Computed values

We ran DFT-r2SCAN on a Ge<sub>Al</sub> center (next to 2 Al, 8 Cu and 2 Ti) in orthorhombic TiNiCu<sub>4</sub>Al<sub>2</sub> in Pmmm (under +1% of biaxial strain in the (010) plane ({100} on the underlying tetragonal axes), 12.5% Ge) and found that its density of states within about 0.4 eV of the Fermi energy is 0.539 states/eV per atom.